First-principles data

Within r²SCAN, glassy Al<sub>27.1</sub>Mg<sub>14</sub>Sr<sub>7.3</sub>O<sub>31</sub>N<sub>20.6</sub> (remark: a learned potential made the glass) is found to have a static dielectric constant of 10.9.

glassy Hf<sub>23.8</sub>Si<sub>7.6</sub>Nb<sub>1.7</sub>O<sub>66.9</sub> was studied in r²SCAN (remark: a learned potential made the glass), where its static dielectric constant equals 13.8.

glassy Ti<sub>28.4</sub>Nb<sub>4.2</sub>O<sub>67.4</sub> was studied in r²SCAN (remark: a learned potential made the glass), where its static dielectric constant equals 30.6.

Within r²SCAN, amorphous Hf57Al26Ba17 oxynitride with 29% N (remark: a learned potential made the glass) is found to have a static dielectric constant of 15.9.

glassy Nb<sub>17</sub>Zr<sub>9.3</sub>Ta<sub>3.6</sub>O<sub>70.1</sub> was studied in r²SCAN (remark: a learned potential made the glass), where its static dielectric constant equals 20.6.

Within r²SCAN, amorphous Ge30Ga16In15Se39 (remark: a learned potential made the glass) is found to have a static dielectric constant of 23.5.

glassy Hf<sub>21.6</sub>Al<sub>9.9</sub>Zr<sub>6.5</sub>O<sub>44</sub>N<sub>18</sub> was studied in r²SCAN (remark: a learned potential made the glass), where its static dielectric constant equals 20.7.

Within r²SCAN, amorphous Al86Hf14 oxide (remark: a learned potential made the glass) is found to have a static dielectric constant of 9.92.

glassy Hf<sub>16.2</sub>W<sub>8.5</sub>Ge<sub>3.7</sub>Ti<sub>2.1</sub>O<sub>69.5</sub> was studied in r²SCAN (remark: a learned potential made the glass), where its static dielectric constant equals 14.9.

amorphous Ge43Te36Se21 was studied in r²SCAN (remark: a learned potential made the glass), where its static dielectric constant equals 23.2.

glassy Si<sub>31.9</sub>Ca<sub>7.5</sub>O<sub>39.4</sub>N<sub>21.2</sub> was studied in r²SCAN (remark: a learned potential made the glass), where its static dielectric constant equals 7.21.

Within r²SCAN, glassy Zr<sub>31.4</sub>Lu<sub>2.4</sub>O<sub>66.3</sub> (remark: a learned potential made the glass) is found to have a static dielectric constant of 25.6.